## TiV2Mo (Fm-3m)
DFT (LDA) results
lowest optical phonon at the zone centre (negative if imaginary): 165.8 cm⁻¹

## Ti4Mn3Fe (I4/mmm), +1.6% uniaxial strain along [001]
DFT (PBEsol) results
density of states within about 0.4 eV of the Fermi level: 1.071 states/eV per atom
energy relative to the unstrained cell: 3.212 meV/atom
uniaxial stress, positive in tension: 4.883 GPa

## TiRh2Al5 (Cm), -1.6% uniaxial strain parallel to [001]
r2SCAN+D3(BJ) results
density of states within about 0.2 eV of the Fermi level: 0.466 states/eV per atom
energy relative to the unstrained cell: 2.033 meV/atom
uniaxial stress, positive in tension: -2.851 GPa

## ZnAs2Te (R3m)
PBE0 results
computed band gap: 1.51 eV